Computed values

We ran PET-OMAD-S (machine-learned potential) on the (11-20) surface of CdHgSTe (space group P3m1) (8.7 Å film) and found that its surface energy γ is 0.14 J/m^2.
When the (110) face of CsCl-type MgAg (film 7.0 angstroms in thickness) is calculated with PBEsol, the surface energy γ is 0.98 J/m^2.
We ran SevenNet-l3i5 (machine-learned potential) on the (112̄0) face of HfZrCN (space group R3m, rhombohedral) (film 6.5 angstroms in thickness) and found that its surface energy γ is 2.60 J/m^2.
When the (100) surface of CoPtNi (space group Imm2) (4.0 Å film) is calculated with SevenNet-l3i5 (machine-learned potential), the surface energy γ is 2.31 J/m^2.
We ran PBE on the (110) surface of InN (space group F-43m) (3.6 Å film) and found that its surface energy γ is 1.04 J/m^2.
When the (112̄0) face of In₂CS (space group R3m, rhombohedral) (film 5.8 angstroms in thickness) is calculated with MACE-MPA-0 (machine-learned potential), the surface energy γ is 0.62 J/m^2.
We ran PBE on the (112̄0) face of hcp Re (space group P6₃/mmc, hexagonal) (film 6.9 angstroms in thickness) and found that its surface energy γ is 3.21 J/m^2.
We ran PBE on the (0001) face of Mg₃Au (space group P6₃/mmc, hexagonal) (film 4.3 angstroms in thickness) and found that its surface energy γ is 0.82 J/m^2.
We ran AM05 on the (010) face of WMoGeSi₃ (space group Amm2, orthorhombic) (film 4.6 angstroms in thickness) (remark: doubtful: it includes the strain energy of another functional's geometry) and found that its surface energy γ is 2.39 J/m^2.
When the (0001) surface of Cu2Al3 (space group P-3m1) (10.1 Å film) is calculated with PBE, the surface energy γ is 1.21 J/m^2.
When the (0001) face of RbMo₃Te₃ (space group P6₃/m, hexagonal) (film 9.1 angstroms in thickness) is calculated with PBEsol, the surface energy γ is 0.82 J/m^2.
When the (10-10) surface of C14 ScMn2 (space group P63/mmc) (12.6 Å film) is calculated with RPBE (remark: doubtful: it includes the strain energy of another functional's geometry), the surface energy γ is 2.01 J/m^2.
When the (010) face of CdSbS₂Br (space group C2/m, monoclinic) (film 3.9 angstroms in thickness) is calculated with MACE-MPA-0+D3(BJ) (machine-learned potential), the surface energy γ is 0.32 J/m^2.
When the (11-20) surface of Sn2Si3C2Ge3 (space group R3m) (5.6 Å film) is calculated with vdW-DF-C09 (remark: doubtful: it includes the strain energy of another functional's geometry), the surface energy γ is 0.73 J/m^2.
We ran PBE on the (001) surface of NiO (space group Fm-3m) (12.3 Å film) (remark: doubtful: it includes the strain energy of another functional's geometry) and found that its surface energy γ is 0.15 J/m^2.
We ran PBEsol on the (110) face of zinc-blende AlP (film 7.7 angstroms in thickness) and found that its surface energy γ is 0.98 J/m^2.